First-principles data

Task: estimate the ωB97M-V//r2SCAN+rVV10 result for SiMe(NMe2)3 adsorbed on hydroxylated α-Al2O3(0001), with 15.3 bridging OH per nm² (intact molecule, surface coverage 0.73 nm^-2) (remark: not checked against measurements).
Answer: adsorption energy (negative if bound) -0.91 eV

Task: estimate the rev-vdW-DF2 result for H2_ad on the ruthenium (0001) facet already bearing Cp ligands at a surface density of 2.5 nm⁻² (in-plane cell area 1.59 nm²) (remark: this method missed its lab check on clean surfaces; an adsorbed state may be short-lived).
Answer: adsorption energy (negative if bound) -0.43 eV

Q: What does r2SCAN+rVV10 give for RuCp2 adsorbed on bare monoclinic ZrO2(-111) (intact molecule, surface coverage 0.75 nm^-2) (remark: not checked against measurements)?
A: The adsorption energy (negative if bound) is -0.92 eV.

Q: What does RPBE//rev-vdW-DF2 give for C2H6 on Si-terminated hexagonal MoSi2(10-11) (remark: the same calculation in rev-vdW-DF2 missed its lab check)?
A: The adsorption energy (negative if bound) is 0.12 eV and the formation energy (against CH4(g) and H2(g)) is 0.94 eV.

Task: estimate the RPBE result for H2S adsorbed on the clean C54 TiSi2(001) surface (intact molecule, surface coverage 0.64 nm^-2) (remark: not checked against measurements; the thin slab distorts; the surface is metastable, as it has a lower form; at best metastable, as a reacted form is lower in r2SCAN+rVV10).
Answer: adsorption energy (negative if bound) -0.43 eV

Q: What does vdW-DF2 give for CF2 on clean Ir(111) (intact molecule, surface coverage 0.98 nm^-2) (remark: the same calculation in r2SCAN+rVV10 missed its lab check)?
A: The adsorption energy (negative if bound) is -2.08 eV.

Task: estimate the RPBE//rev-vdW-DF2 result for CH3 adsorbed on CH3-covered Mo(110) (initial coverage 7.1 per nm²) (in-plane cell area 1.12 nm²) (remark: the same calculation in rev-vdW-DF2 missed its lab check on clean surfaces).
Answer: adsorption energy (negative if bound) -1.05 eV and change in adsorption energy from the clean surface (positive if weaker) 0.99 eV

Task: estimate the RPBE-D3//r2SCAN+rVV10 result for AlMe2Cl adsorbed on InP(100)-(2×2), ending in P dimers with one H each (intact molecule, surface coverage 0.72 nm^-2) (remark: not checked against measurements; counts from the monomer, though the vapour can be largely dimers; at best metastable, as a reacted form is lower in r2SCAN+rVV10).
Answer: adsorption energy (negative if bound) -1.27 eV

Task: estimate the optB88-vdW//rev-vdW-DF2 result for MoF5 surface species on a Mo3Si(110) slab with silicon termination (remark: the same calculation in rev-vdW-DF2 missed its lab check; some starts fell apart, so it may be short-lived).
Answer: adsorption energy (negative if bound) -2.91 eV and formation energy (against Mo(s), HF(g) and H2(g)) -3.94 eV

Q: What does ωB97M-V//r2SCAN+rVV10 give for H2S on AlN(0001) with 75% of top Al sites capped by OH and 25% by H2O (intact molecule, surface coverage 1.00 nm^-2) (remark: not checked against measurements; the slab has an unscreened polarization field; the surface is metastable, as it has a lower form)?
A: The adsorption energy (negative if bound) is -0.26 eV.

Q: What does rev-vdW-DF2//r2SCAN+rVV10 give for BuSH adsorbed on Si0.5Ge0.5(100)-(2×1), with one H on each dimer atom (intact molecule, surface coverage 0.82 nm^-2) (remark: not checked against measurements; one random arrangement of the alloy)?
A: The adsorption energy (negative if bound) is -0.38 eV.

Q: What does ωB97M-V//r2SCAN+rVV10 give for H2O/hydroxylated bixbyite In2O3(111), bridging OH density 3.4 nm⁻² (intact molecule, surface coverage 0.56 nm^-2) (remark: not checked against measurements)?
A: The adsorption energy (negative if bound) is -1.07 eV.

Q: What does r2SCAN+rVV10//rev-vdW-DF2 give for RuO2/Al-terminated RuAl(100) with an O precoverage of 20.5 nm⁻² (in-plane cell area 1.07 nm²) (remark: the same calculation in rev-vdW-DF2 missed its lab check on clean surfaces; the surface itself rearranges; the layer rearranges into a higher form than its reference, and a lower one may exist; an adsorbed state may be short-lived; the layer has a lower arrangement that the search missed; may include a further rebuilding of the surface)?
A: The adsorption energy (negative if bound) is -2.57 eV and the change in adsorption energy from the clean surface (positive if weaker) is 4.23 eV.

Q: What does vdW-DF2 give for Pt(MeCp)Me3 adsorbed on bare Rh(111) (intact molecule, surface coverage 1.01 nm^-2) (remark: the same calculation in r2SCAN+rVV10 missed its lab check; partly dissociated, with a bond stretched by over 18%)?
A: The adsorption energy (negative if bound) is -0.76 eV.

Task: estimate the r2SCAN+rVV10 result for NiCp2 adsorbed on fluorinated monoclinic HfO2(-111), with 18.3 F per nm² (intact molecule, surface coverage 0.76 nm^-2) (remark: not checked against measurements; the surface is metastable, as it has a lower form; a bond of the surface opens).
Answer: adsorption energy (negative if bound) -0.71 eV

Task: estimate the RPBE-D3//r2SCAN+rVV10 result for HfCp2Cl2 adsorbed on amorphous SiO2 with 4.1 Si-CH3 per nm² (coverage 0.69 per nm², intact) (remark: not checked against measurements; one small patch, and a learned potential made the glass).
Answer: adsorption energy (negative if bound) -0.75 eV

Task: estimate the HSE06-D3//r2SCAN+rVV10 result for C2H4 on the (0001) face of hydroxylated hexagonal La2O3 with 10.0 OH/nm² (intact molecule, surface coverage 0.83 nm^-2) (remark: not checked against measurements; one of several forms of this termination; the surface is metastable, as it has a lower form).
Answer: adsorption energy (negative if bound) -0.40 eV

Q: What does ωB97M-V//r2SCAN+rVV10 give for HfCp(NMe2)3 adsorbed on fluorinated β-Ga2O3(010), with 2.9 terminal F and 8.7 bridging F per nm² (coverage 0.73 per nm², intact) (remark: not checked against measurements; the surface is metastable, as it has a lower form)?
A: The adsorption energy (negative if bound) is -3.51 eV.

Task: estimate the r2SCAN+rVV10 result for BuOH adsorbed on bare Cu(111) (intact molecule, surface coverage 1.14 nm^-2) (remark: this method missed its lab check).
Answer: adsorption energy (negative if bound) -0.86 eV

Task: estimate the r2SCAN+rVV10 result for hexafluoroacetylacetone (enol) adsorbed on bare TiN(100) (intact molecule, surface coverage 0.86 nm^-2) (remark: this method missed its lab check; at best metastable, as a reacted form is lower in r2SCAN+rVV10).
Answer: adsorption energy (negative if bound) -3.35 eV

Q: What does r2SCAN+rVV10 give for aniline adsorbed on bare CoSi2(111), ending in a Si-Co-Si trilayer (intact molecule, surface coverage 0.91 nm^-2) (remark: not checked against measurements)?
A: The adsorption energy (negative if bound) is -1.30 eV.

Task: estimate the r2SCAN+rVV10 result for SiMe3(NMe2) adsorbed on bare Co(0001) (coverage 1.19 per nm², intact) (remark: this method missed its lab check).
Answer: adsorption energy (negative if bound) -1.08 eV

Q: What does ωB97M-V//r2SCAN+rVV10 give for CO adsorbed on a free monolayer of MoS2, with one top S in 16 missing (coverage 0.72 per nm², intact) (remark: not checked against measurements; not fully relaxed)?
A: The adsorption energy (negative if bound) is -1.05 eV.

Q: What does r2SCAN+rVV10 give for 3-hexyne adsorbed on Si(100)-(2×1), with one Cl on each dimer atom (intact molecule, surface coverage 0.85 nm^-2) (remark: not checked against measurements; at best metastable, as a reacted form is lower in r2SCAN+rVV10)?
A: The adsorption energy (negative if bound) is -0.41 eV.